DFT results

Cs3BrI2 [P4/mmm]; DFT-PBEsol; lattice parameter a: 4.422 angstrom; unit-cell edge length c: 13.30 angstrom; crystallographic density D_x: 4.677 g cm⁻³; mean distance to the closest neighbouring atom: 3.811 angstrom; shortest bond length from Br to its first coordination sphere: 3.750 angstrom; longest Br bond length in the first coordination shell: 3.750 angstrom
MnRhCd2 [Fm-3m], at 3 GPa; DFT-PBE; lattice parameter a: 6.444 angstrom; crystallographic density D_x: 9.497 g cm⁻³; mean distance to the closest neighbouring atom: 2.790 angstrom; shortest bond length from Cd to its first coordination sphere: 2.790 angstrom; longest Cd bond length in the first coordination shell: 2.790 angstrom; volume change: -2.652 %